Computed values

SrLiBO3 [P21/c] by r²SCAN+rVV10 → cohesion energy 5.96 eV/atom
stibnite Sb2S3 [Pnma], after r2SCAN+rVV10 structural relaxation by diffusion Monte Carlo → cohesion energy 3.04 eV/atom [measured: cohesive energy = 3.12 eV per atom (heats of formation)]
thiospinel Cr2ZnS4 by DFT-r2SCAN → cohesion energy 3.97 eV/atom
VPbO3Cl [Pnma] by r²SCAN+rVV10 → cohesion energy 5.12 eV/atom
Li2SiO3 [Cmc21] by r²SCAN+rVV10 → cohesion energy 5.53 eV/atom
Si-wadeite (K2Si4O9), at the r²SCAN equilibrium geometry by diffusion Monte Carlo → cohesion energy 5.93 eV/atom
Ba2GdNbO6 [I4/m] by r²SCAN+rVV10 → cohesion energy 6.67 eV/atom
YCl3 [C2/m], after r2SCAN+rVV10 structural relaxation by diffusion Monte Carlo → cohesion energy 4.76 eV/atom [measured: cohesive energy = 4.64 eV per atom (heats of formation)]
Cr2SiO4 [Fddd] by DFT-r2SCAN → cohesion energy 5.63 eV/atom
monazite LaPO4 by DFT-r2SCAN → cohesion energy 6.40 eV/atom
hexagonal GaPtMn by r²SCAN+rVV10 → cohesion energy 4.86 eV/atom
TaGa3Ca3Si2O14 [P321] by r²SCAN+rVV10 → cohesion energy 6.15 eV/atom
ferruccite (NaBF4), at the r²SCAN equilibrium geometry by AFQMC → cohesion energy 4.93 eV/atom
orthorhombic GeS2 [Fdd2] by r²SCAN+rVV10 → cohesion energy 3.80 eV/atom [measured: GeS2 (phase not stated): cohesive energy = 3.63 eV per atom (heats of formation)]
Bi2O2Se [I4/mmm] by r²SCAN+rVV10 → cohesion energy 3.81 eV/atom
YAu3 [Pmmn], on the r2SCAN structure by RPA → cohesion energy 4.26 eV/atom
cubic Rb2S by DFT-r2SCAN → cohesion energy 2.69 eV/atom [measured: cohesive energy = 189 kcal/mol (antifluorite)]
delta-YH2 [Fm-3m], at the r²SCAN equilibrium geometry by RPA → cohesion energy 3.74 eV/atom
bixbyite In2O3 by DFT-r2SCAN → cohesion energy 4.50 eV/atom [measured: cohesive energy = 4.46 eV per atom (heats of formation)]
SnBaS2 [P21/c] by DFT-r2SCAN → cohesion energy 4.29 eV/atom
MnPSe3 [R-3] by DFT-r2SCAN → cohesion energy 3.35 eV/atom
rock-salt TaC [Fm-3m] by DFT-r2SCAN → cohesion energy 8.47 eV/atom [measured: cohesive energy = 391 kcal/mol, or 8.48 eV per atom]
tetragonal KO2 [I4/mmm] by r²SCAN+rVV10 → cohesion energy 3.20 eV/atom
K3B6O10Br [R3m] by DFT-r2SCAN → cohesion energy 5.98 eV/atom
demicheleite-(Br) (BiSBr) [Pnma] by DFT-r2SCAN → cohesion energy 2.81 eV/atom
InSb2S4Cl [C2/m] by DFT-r2SCAN → cohesion energy 3.17 eV/atom
eskolaite (Cr2O3) by r²SCAN+rVV10 → cohesion energy 5.70 eV/atom [measured: cohesive energy = 5.5294 eV per atom (hexagonal, 0 K)]
pyrite-type OsS2 [Pa-3] by r²SCAN+rVV10 → cohesion energy 5.44 eV/atom [measured: cohesive energy = 5.11 eV per atom (heats of formation)]
alpha-ThSi2-type LaSi2 [I41/amd] by r²SCAN+rVV10 → cohesion energy 5.35 eV/atom
K2Sn2S5 [C2/c] by DFT-r2SCAN → cohesion energy 3.47 eV/atom
In2La2BaS7 [Pbam] by DFT-r2SCAN → cohesion energy 4.78 eV/atom
CsSCN [Pnma] by DFT-r2SCAN → cohesion energy 4.57 eV/atom